According to PBE-D3(BJ), LAU-framework GaPO$_{4}$ at a temperature of 202 K and a pressure of 1 bar has an energy above the quartz form of 11.9 kJ/mol per T. According to r²SCAN, inverse perovskite LiSrH3 (Pm-3m) has a binding energy of a hydrogen-like donor of 31.39 meV, an orbital radius of a hydrogen-like donor of 15.3 Å and a static permittivity that screens a point charge of 14.9. According to r2SCAN+rVV10, O$_{6}$P$_{2}$Pd (Pmna) has a formation energy of -1.89 eV per atom. According to r²SCAN, AsNdNiPRu (P4/nmm) (remark: 4f moments left out) has a net magnetic moment of 0.00 μB per atom. According to r²SCAN, SbTe$_{2}$Ti$_{5}$ (I4/mcm) has a volume of 18.5 Å³ per atom. According to PBE, copper alloyed with 0.09% tantalum (Σ5(100) twist GBs, grain size d = 40 nm) has an activation energy of the metal in the covered boundary of 1.18 eV and a segregation energy of -0.638 eV. At the r²SCAN level, CaB4O7 (Pmn21) shows a bulk modulus of 144 GPa. At the r²SCAN level, Cl$_{3}$O$_{2}$Pb$_{2}$Tl (C2/m) shows an electronic permittivity by r2SCAN of 4.84.